Simulation summary

We ran LAK on r2SCAN geometries on an O atom (bonded to 4 In; 3.95 Å from the defect) at interstitial H (charge +1; as a hydroxyl; nearest metals Zn at 2.4 Å, In at 2.6 Å, Ga at 2.6 Å, In at 2.7 Å and In at 2.8 Å) in amorphous oxide with a metal composition of In:Ga:Zn = 10:1:1 (remark: such values missed their lab check; a learned potential made the glass) and found that its ¹⁷O C_Q is 2.64 MHz. When an O atom (bonded to 3 In; 2.04 Å from the defect) at interstitial H (charge -1; as a hydroxyl; nearest metals In at 2.6 Å, In at 2.7 Å, In at 2.8 Å, In at 2.9 Å and In at 3.1 Å) in amorphous InGaO_x (In/Ga = 3/1) is calculated with LAK on r2SCAN geometries (remark: such values missed their lab check; a learned potential made the glass; it may ionize in a larger cell; metals trap two of the electrons, and in HSE06 such forms are almost never as stable as charge +1), the ¹⁷O C_Q is 3.46 MHz. When an O atom (bonded to 1 In, 1 Ga and 1 Zn; to 1 In, 2 Ga and 1 Zn without the defect; 2.59 Å from the defect) at interstitial H (charge -1; as a hydroxyl; nearest metals Ga at 2.4 Å, Ga at 2.4 Å, Zn at 2.5 Å, In at 3.1 Å and In at 3.2 Å) in amorphous InGaZnO4 cooled from the melt at 3 K/ps is calculated with HSE06 on r2SCAN geometries (remark: such values missed their lab check; a learned potential made the glass; metals trap two of the electrons, and in HSE06 such forms are almost never as stable as charge +1; includes a lasting rearrangement of the glass), the ¹⁷O C_Q is 4.95 MHz. When an O atom (bonded to 3 In and 1 Zn; 3.60 Å from the defect) at interstitial H (charge +1; as a hydroxyl; nearest metals In at 2.6 Å, In at 2.7 Å, Zn at 2.9 Å, In at 2.9 Å and In at 3.1 Å) in amorphous oxide with a metal composition of In:Ga:Zn = 3:1:1 is calculated with LAK on r2SCAN geometries (remark: such values missed their lab check; a learned potential made the glass; the sign means little, as η is near 1), the ¹⁷O C_Q is 0.94 MHz. When an O atom (bonded to 3 In and 1 Zn; 3.74 Å from the defect) at interstitial H (charge -1; as a hydroxyl; nearest metals Ga at 2.3 Å, Ga at 2.4 Å, Zn at 2.6 Å, Zn at 2.6 Å and Zn at 2.6 Å) in amorphous oxide with a metal composition of In:Ga:Zn = 2:1:1 is calculated with LAK on r2SCAN geometries (remark: such values missed their lab check; a learned potential made the glass; it may ionize in a larger cell; metals trap two of the electrons, and in HSE06 such forms are almost never as stable as charge +1), the ¹⁷O C_Q is 2.56 MHz. We ran DFT (r2SCAN) on an O atom (bonded to 1 Ga and 2 Zn; 2.69 Å from the defect) at an O vacancy holding one H (charge +1; as H on metal; the missing O was bonded to 1 Ga and 2 Zn; nearest metals Ga at 1.8 Å, Zn at 1.9 Å, Zn at 2.3 Å, Zn at 2.6 Å and Ga at 3.3 Å) in amorphous oxide with a metal composition of In:Ga:Zn = 1:3:6 (remark: such values missed their lab check; a learned potential made the glass) and found that its ¹⁷O C_Q is 3.81 MHz and its quadrupolar asymmetry parameter ηQ is 0.68. When an O atom (bonded to 3 In at 2.05 to 2.12 Å) in amorphous InZnO_x (In/Zn = 5/1) (non-defective cell, melt-quench realization 1) is calculated with DFT (r2SCAN) (remark: such values missed their lab check; a learned potential made the glass), the ¹⁷O C_Q is 3.31 MHz and the quadrupolar asymmetry parameter ηQ is 0.84. We ran HSE06 on r2SCAN geometries on an O atom (of a hydroxyl; neighbours Zn at 1.92 Å (which has 4 O), Zn at 2.01 Å (4 O), In at 2.45 Å (6 O); H at 0.988 Å; 0.99 Å from the defect) at interstitial H (charge +1; as a hydroxyl; nearest metals Zn at 2.3 Å, Zn at 2.5 Å, Ga at 2.5 Å, In at 2.9 Å and Ga at 3.0 Å) in amorphous In-Ga-Zn oxide (In:Ga:Zn = 1:1:2) (remark: such values missed their lab check; a learned potential made the glass) and found that its ¹⁷O C_Q is -4.65 MHz and its quadrupolar asymmetry parameter ηQ is 0.60. When an O atom (bonded to 1 In, 1 Ga and 2 Zn; to 1 In, 1 Ga and 1 Zn without the defect; 3.20 Å from the defect) at an O vacancy holding two H (charge +2; as one H on metal and a hydroxyl; the missing O was bonded to 3 In and 1 Ga; nearest metals In at 2.2 Å, In at 2.2 Å, In at 2.3 Å, Ga at 2.4 Å and In at 3.1 Å) in amorphous oxide with a metal composition of In:Ga:Zn = 4:1:1 is calculated with LAK on r2SCAN geometries (remark: such values missed their lab check; a learned potential made the glass), the ¹⁷O C_Q is -2.09 MHz. We ran HSE06 on r2SCAN geometries on an O atom (bonded to 2 In and 2 Zn; 3.59 Å from the defect) at an O vacancy holding two H (charge 0; as two H on metals; the missing O was bonded to 2 In and 1 Ga; nearest metals Ga at 1.8 Å, In at 2.1 Å, Zn at 3.0 Å, In at 3.2 Å and Zn at 3.4 Å) in amorphous In-Ga-Zn oxide (In:Ga:Zn = 5:1:6) (remark: such values missed their lab check; a learned potential made the glass; includes a lasting rearrangement of the glass) and found that its ¹⁷O C_Q is -1.77 MHz. We ran DFT (r2SCAN) on an O atom (bonded to 2 Ga and 1 Zn at 1.81 to 2.07 Å) in amorphous In-Ga-Zn oxide (In:Ga:Zn = 1:3:2) (defect-free, quenched sample 2) (remark: such values missed their lab check; a learned potential made the glass) and found that its ¹⁷O C_Q is 4.64 MHz and its quadrupolar asymmetry parameter ηQ is 0.73. When an O atom (bonded to 1 In, 1 Ga and 1 Zn; 3.72 Å from the defect) at interstitial H (charge -1; as H on metal; nearest metals Ga at 1.6 Å, In at 2.2 Å, Zn at 2.5 Å, In at 3.4 Å and Ga at 3.5 Å) in amorphous oxide with a metal composition of In:Ga:Zn = 1:1:4 is calculated with DFT (r2SCAN) (remark: such values missed their lab check; a learned potential made the glass; usually not the lowest form at this charge; includes a lasting rearrangement of the glass), the ¹⁷O C_Q is 4.16 MHz and the quadrupolar asymmetry parameter ηQ is 0.61.